At the PBEsol (partly with r2SCAN force constants) + T-matrix and Boltzmann transport level, a Te_C center in zinc-blende SiC (defect charge +2, conc. 1E20 cm-3, temp. 300 K, relaxation-time approx., w/o free-carrier scattering) (remark: the same calculation in r2SCAN missed its lab check on dopants that give free carriers; the defect's scattering is probably a little low; may not be converged in the phonon mesh) shows a frequency below which phonons contribute 50% of κ_L of 2.9 THz and a Λ_ph at 50% cumulative κ_ph of 220 nm.